Computed values

bare W(110) slab, MoO2Br2 adsorbed on a full inhibitor layer of butanethiol (bound by BuSH → C4H9S* + ½ H2; 6.1 per nm²), 1.48 nm² cell, gas at 10 Pa / transition-state theory on optB88-vdW//r2SCAN+rVV10 (remark: not checked against measurements; the adsorbed precursor is ionized, so this holds only at about one per cell; with estimated vibrations) / log10 of the equilibrium fractional coverage by the intact molecule, ignoring reactions (400 °C) -7.7
bare TiN(100) surface, (1,3-cyclohexadiene)(p-cymene)ruthenium adsorbed on a full inhibitor layer of acetic acid (bound by AcOH → C2H3O2* + ½ H2; 5.6 per nm²), 1.78 nm² cell, gas at 10 Pa / transition-state theory on rev-vdW-DF2//r2SCAN+rVV10 (remark: not checked against measurements; with estimated vibrations) / log10 of the equilibrium fractional coverage by the intact molecule, ignoring reactions (250 °C) -11.1
amorphous HfO₂ with 6.7 OH/nm², tris(cyclopentadienyl)lanthanum adsorbed on a full inhibitor layer of butanethiol (bound by BuSH + OH* → C4H9S* + H2O; 3.3 per nm²), 1.19 nm² cell, gas at 10 Pa / transition-state theory on HSE06-D3(BJ)//r2SCAN+rVV10 (remark: not checked against measurements; one patch of a glass that a learned potential made; with estimated vibrations) / log10 of the equilibrium fractional coverage by the intact molecule, ignoring reactions (250 °C) -3.4